Simulation summary

rutile tin dioxide (1 0 0) surface, film thickness 9.5 Å by HSE06@PBE -> theoretical E$_g$ 3.1 eV; vs observed: bulk SnO2 (tetragonal, P42/mnm): band gap 3.54 eV (300 K)
Sr4Bi2O in I4/mmm, (100) surface, 12.6 Å film by GGA-PBEsol -> theoretical E$_g$ 0.0 eV
indium, (001)-oriented film, ~13 Å thick, outermost In replaced by W by r²SCAN -> theoretical E$_g$ 0.0 eV
cubic boron antimonide by GW (G0W0 from PBE) -> theoretical E$_g$ 1.0 eV